At the DFT-PBEsol level, KRb4CuO2Se (P4/mmm) shows an electron effective mass m* of 0.50 m0.
According to TASK, Li2BaSnO4 (I-42m) has an electron effective mass m* of 0.59 m0.
According to DFT-r2SCAN, Ga2Sc2AlN5 (#160) has an electron effective mass m* of 0.41 m0.
According to DFT-r2SCAN, InGaAlN3 (#156) has an electron effective mass m* of 0.16 m0.
At the vdW-DF-C09 level, Hf2SnS4Se2 (#8) (remark: doubtful) shows an electron effective mass m* of 0.67 m0.
According to r2SCAN+D3(BJ), BiSb3Te6 (#6) has an electron effective mass m* of 0.12 m0.
According to v2-sregTM, LaGe2NbO8 (#119) has an electron effective mass m* of 2.62 m0.
At the r2SCAN+D3(BJ) level, chalcopyrite LiGaTe2 (I-42d) shows an electron effective mass m* of 0.51 m0.
At the DFT-PBEsol level, Tl2FBr (#166) shows an electron effective mass m* of 0.26 m0.
According to r2SCAN+rVV10, Mg2SnZnO4 (#25) has an electron effective mass m* of 0.37 m0.
According to DFT-r2SCAN, ScAgS2 (#156) has an electron effective mass m* of 0.92 m0.
According to EV93, Ba2In2O5 (C2/m) has an electron effective mass m* of 0.35 m0.
At the DFT-PBEsol level, ZnAlInTiO6 (R3) shows an electron effective mass m* of 0.66 m0.
At the MVS level, CN2OS2 (#19) shows an electron effective mass m* of 2.37 m0.
At the vdW-DF-cx level, MgPbSe2 (P-3m1) shows an electron effective mass m* of 0.27 m0.
At the vdW-DF-C09 level, Zr4S5Se3 (Pm) shows an electron effective mass m* of 0.65 m0.
At the DFT-r2SCAN level, GaAl3BAs5 (#160) shows an electron effective mass m* of 0.11 m0.
According to DFT-PBEsol, Sc2GeS4 (C2/m) (remark: doubtful) has an electron effective mass m* of 0.76 m0.
At the OFR2 level, Li2MgSiSe4 (#82) shows an electron effective mass m* of 0.70 m0.
According to DFT (LDA), Ge3SeTe2 (#15) (remark: doubtful: the gap is so narrow that the bands may be inverted) has an electron effective mass m* of 0.12 m0.
According to DFT (LDA), MgAg2GeSe4 (#82) has an electron effective mass m* of 0.06 m0.
At the DFT-r2SCAN level, Na2CdGeSeS3 (#8) shows an electron effective mass m* of 0.51 m0.
According to DFT-HSE06, KBeSb (P-6m2) has an electron effective mass m* of 0.42 m0.
According to DFT-PBEsol, Ba2Cu2STe2 (C2/m) (remark: doubtful) has an electron effective mass m* of 0.49 m0.
At the DFT-r2SCAN level, BaBi2O6 (P-31m) shows an electron effective mass m* of 0.46 m0.
According to DFT-PBEsol, Sn4CdPbS2Te4 (#8) (remark: doubtful: the gap is so narrow that the bands may be inverted) has an electron effective mass m* of 0.16 m0.
According to OFR2, CuAgBi2O4 (C2/m) has an electron effective mass m* of 0.35 m0.
At the r2SCAN+D3(BJ) level, Be2Zn3S3Se2 (#160) shows an electron effective mass m* of 0.22 m0.
At the DFT-r2SCAN level, Zn3CdSTe3 (Cm) shows an electron effective mass m* of 0.12 m0.
At the DFT (LDA) level, BeCd2Se3 (#156) shows an electron effective mass m* of 0.09 m0.
At the OFR2 level, KRhTe2 (#164) shows an electron effective mass m* of 0.28 m0.
At the WC level, AuRhS2 (R-3m) shows an electron effective mass m* of 0.34 m0.